Computed values

compound & space group & method & result \\
\hline
Ba4SiSb4 & P42/nmc & r2SCAN+rVV10 & electron mass (in the ab plane) 0.47 m_e; electron mass (along c) 1.2 m_e \\
LaOSbZn & R-3m, rhombohedral & DFT (r2SCAN) & electron mass (in the ab plane) 0.92 m_e; electron mass (along c) 0.52 m_e \\
MoNbO6V & C2/c, monoclinic & r2SCAN+U & electron mass (at 10° from [101]) 0.57 m_e; electron mass (at 21° from [10−1]) 1.6 m_e; electron mass (along b) 3.0 m_e \\
C9H13NO5 & P-1, triclinic & r2SCAN+rVV10 & electron mass (at 5° from b) 5.2 m_e; electron mass (at 14° from the normal to the ab plane) 27 m_e \\
holmium orthotantalate & P2/c, monoclinic & DFT (r2SCAN) & electron mass (at 36° from c) 1.3 m_e; electron mass (at 36° from the normal to the bc plane) 2.5 m_e; electron mass (along b) 2.7 m_e \\
AgBr6LiOs & P-31c, trigonal & r2SCAN+rVV10 & electron mass (in the ab plane) 3.6 m_e; electron mass (along c) 26 m_e \\
F10HgSr4 & I4/m, tetragonal & DFT (r2SCAN) & electron mass (in the ab plane) 1.2 m_e; electron mass (along c) 0.90 m_e \\
La2Na3S6Y & C2/m, monoclinic & DFT (r2SCAN) & electron mass (along b) 0.65 m_e; electron mass (at 3° from the normal to the bc plane) 0.67 m_e; electron mass (at 3° from c) 0.72 m_e \\
Bi2InS4F & C2/m & DFT (r2SCAN) & electron mass (normal to the ab plane) 0.56 m_e; electron mass (along b) 0.81 m_e; electron mass (along a) 2.8 m_e \\
GeSi & P-6m2, hexagonal & DFT (r2SCAN) & electron mass (in the ab plane) 0.34 m_e; electron mass (along c) 0.49 m_e \\
Ba2BiO11PV2 & P21/c, monoclinic & DFT (r2SCAN) & electron mass (along c) 3.5 m_e; electron mass (along b) 5.1 m_e; electron mass (normal to the bc plane) 9.6 m_e \\
Ba2S6ScTa & R-3m, rhombohedral & DFT (r2SCAN) & electron mass (in the ab plane) 0.35 m_e; electron mass (along c) 0.28 m_e \\
C2H2Cl2Cu2N3 & Pnna, orthorhombic & r2SCAN+rVV10 & electron mass (along b) 3.1 m_e; electron mass (along a) 8.3 m_e; electron mass (along c) 20 m_e \\
Ta3Sb(PO4)6 & R3 & DFT (r2SCAN) & electron mass (in the ab plane) 5.1 m_e; electron mass (along c) 9.4 m_e \\
Ag2LaO4 & C2/c, monoclinic & DFT (r2SCAN) & electron mass (at 17° from c) 2.1 m_e; electron mass (along b) 2.4 m_e; electron mass (at 17° from the normal to the bc plane) 8.5 m_e \\
Cl8Cr3Na2 & C2/m, monoclinic & r2SCAN+U+rVV10 & electron mass (along a) 12 m_e; electron mass (along b) 13 m_e \\
CuLaSSe & P21/c, monoclinic & DFT (r2SCAN) & electron mass (at 19° from the normal to the ab plane) 0.30 m_e; electron mass (along b) 0.43 m_e; electron mass (at 19° from a) 1.7 m_e \\
6H-cesium manganese trifluoride & - & r2SCAN+U & electron mass (in the ab plane) 0.48 m_e; electron mass (along c) 0.47 m_e \\
LiCuFeO4 & Imma & r2SCAN+U & electron mass (along b) 1.8 m_e; electron mass (along a) 1.9 m_e; electron mass (along c) 34 m_e \\
As3ClO9Pb5 & P63/m, hexagonal & DFT (r2SCAN) & electron mass (in the ab plane) 0.68 m_e; electron mass (along c) 0.55 m_e \\
AgAlGe2O6 & C2/c & DFT (r2SCAN) & electron mass (at 10° from the normal to the ab plane) 0.37 m_e; electron mass (along b) 0.44 m_e; electron mass (at 10° from a) 0.45 m_e \\
C6H7NO3S & Pca21, orthorhombic & r2SCAN+rVV10 & electron mass (along a) 2.8 m_e; electron mass (along b) 4.0 m_e; electron mass (along c) 26 m_e \\
H6IrY & R-3m, rhombohedral & DFT (r2SCAN) & electron mass (in the ab plane) 0.64 m_e; electron mass (along c) 0.92 m_e \\
ErMn2O5 & Pbam, orthorhombic & r2SCAN+U & electron mass (along c) 1.7 m_e; electron mass (along b) 17 m_e; electron mass (along a) 27 m_e \\
CsThBS4 & P21/m & r2SCAN+rVV10 & electron mass (along b) 1.1 m_e; electron mass (at 20° from a) 8.3 m_e; electron mass (at 2° from [101]) 17 m_e \\
C4H7Al3FN2O12P3 & P-1, triclinic & r2SCAN+rVV10 & electron mass (at 2° from the normal to the ac plane) 31 m_e \\
AgGaO8S2 & C2/m, monoclinic & DFT (r2SCAN) & electron mass (along b) 0.43 m_e; electron mass (at 3° from [10−1]) 0.50 m_e; electron mass (at 8° from [101]) 0.56 m_e \\
Cu5PSe4Cl2 & Amm2 & DFT (r2SCAN) & electron mass (along b) 0.20 m_e; electron mass (along a) 0.26 m_e; electron mass (along c) 0.35 m_e \\
BaCaO6Zr2 & P4/mmm, tetragonal & DFT (r2SCAN) & electron mass (in the ab plane) 0.57 m_e; electron mass (along c) 0.58 m_e \\
CaF10Mn2 & C2, monoclinic & r2SCAN+U & electron mass (along c) 0.59 m_e; electron mass (along b) 24 m_e \\
C13H8BrN3O & P-1, triclinic & r2SCAN+rVV10 & electron mass (at 23° from a) 2.3 m_e; electron mass (at 8° from [110]) 7.5 m_e; electron mass (at 5° from the normal to the ab plane) 20 m_e \\
GeO6Pb2Ti & P4mm, tetragonal & DFT (r2SCAN) & electron mass (in the ab plane) 1.5 m_e; electron mass (along c) 1.4 m_e \\